Computed values

PET-MAD-S 1.6 (machine-learned potential) predicts that CaZrAl2Pb2 (#107) has a formation energy from the elements of -0.3 eV/atom.
PBE+D3 gives Si substituting for Ga in GaAlBi2 (P3m1) (under +2% of biaxial strain in the (0001) plane, 11.1% Si) an electronic density of states near the Fermi level (within about 0.4 eV) of 0.126 states/eV per atom.
r2SCAN gives a neutral Te self-interstitial (Te_i) in Pb2SeTe (#166) (28-atom cell, μi = μi(pure element)) (remark: doubtful: it includes the strain energy of another functional's geometry) an E_f of 2.8 eV.
PBEsol gives a neutral N vacancy (site 1 of 2) in Al5N2P2As (R3m) (30-atom cell) an average nearest-neighbor outward relaxation at the defect site of 0.184 Å and a max. displacement of host atoms of 0.913 Å.
PBEsol predicts that a neutral Nb-site vacancy (VNb) in TiNbB2 (#38) (28-site supercell) has an electronic density of states near the Fermi level (within about 0.4 eV) of 0.473 states/eV per atom.
HSE06@PBE gives the (010) facet of In2GaAl2P5 (#8) (7.9 Å thick film) a calculated electronic band gap of 2.1 eV.
r2SCAN gives a neutral Mo vacancy in beta-MoSi2 (P6222) (27-atom cell, Si-rich) an E_f of 2.0 eV.
PET-OMAD-S (machine-learned potential) predicts that the (010) facet of TiWSi4 (#38) (8.4 Å thick film) has a surface formation energy of 2.1 J/m2.
PBE predicts that the (110) surface of zinc-blende AlP (F-43m) (9.7 Å film) has a conduction band minimum below the vacuum level of 4.7 eV.
LDA predicts that SrCuOS (Pm) has an a-axis lattice constant of 6.376 Å, a length of lattice vector b of 3.370 Å and a c-axis lattice parameter of 6.408 Å.
r2SCAN gives As incorporated on the Se sublattice (AsSe) in Sn2S3Se (#44) (substituted fraction x = 1/4) a calculated widest gap in the density of states around EF of 0.294 eV and a calculated gap between the highest occupied and lowest unoccupied levels of 0.000 eV.
PBE predicts that CuAg2TeS3Cl (Cm) (remark: doubtful) has a mh* (harmonic average over directions) of 1.043 m_0.